Simulation summary

Sc4IrCo2 (R-3m, #166); PBEsol; bulk modulus: 111 GPa
Lu3BiO3 (C2/m, #12), antimony at the bismuth position (Sb_Bi), 1-in-4 replacement; r²SCAN; unit-cell parameter a: 12.81 angstrom; unit-cell parameter b: 3.784 angstrom; lattice constant c: 11.51 angstrom; average bond length at the dopant site (21 nearest neighbors): 3.525 angstrom; lattice volume change on a per-atom basis: -0.410 %